DFT results

Calculations on LiSbS2(001) [C2/c, no. 15] (t_film = 8.2 Å) with DFT (PBEsol) yield an E_vac − E_VBM of 4.47 eV.

Calculations on Sn2GeSiO8(010) [Cmm2, no. 35] (t_film = 9.6 Å) with RPBE yield an E_vac − E_VBM of 6.91 eV.

Calculations on tetragonal strontium carbide(110) [I4/mmm, no. 139] (t_film = 8.7 Å) with HSE06@PBE yield an E_vac − E_VBM of 5.50 eV.

Calculations on a 2D form of TiSn2S3Se3 [R3, no. 146] (1-layer) with r2SCAN+D3(BJ) (remark: doubtful) yield an E_vac − E_VBM of 6.34 eV.

Calculations on the (010) surface of Na2CdSnSe4 [C2/m] (8.0 Å film) with revPBE yield an E_vac − E_VBM of 5.37 eV.

With WC, we obtain for the (10-10) surface of CdS [P63mc] (7.3 Å film) an E_vac − E_VBM of 5.97 eV. When CdS (phase not stated) is measured, the ionisation energy is 7.26 eV (photothreshold).

With DFT (r2SCAN), we obtain for 2H-silicon carbide(10-10) [P63mc, no. 186] (hydrogen-terminated film, 13.3 Å thick) an E_vac − E_VBM of 5.11 eV.

Calculations on Al2Ge2O7(001) [C2/c, no. 15] (t_film = 13.7 Å) with DFT (PBE) yield an E_vac − E_VBM of 7.88 eV.

With r2SCAN+D3(BJ), we obtain for a 2D form of HgPSe3 [C2/c, no. 15] (2-layer slab) an E_vac − E_VBM of 6.02 eV.

Calculations on the (10-10) surface of wurtzite AlN [P63mc] (8.1 Å film) with PBEsol+D3(BJ) yield an E_vac − E_VBM of 5.72 eV. In the lab, AlN (P63mc) shows an ionisation energy of 9.5 eV (air-exposed epitaxial film, unchanged after sputter and anneal, synchrotron ARUPS).

Calculations on ordered In0.5Ga0.5Sb(11-20) [P3m1, no. 156] (t_film = 6.8 Å) with hybrid DFT (HSE06) yield an E_vac − E_VBM of 5.29 eV.

With PBE+D3(BJ), we obtain for the (10-10) surface of LiCl [P63mc] (6.8 Å film) an E_vac − E_VBM of 7.75 eV.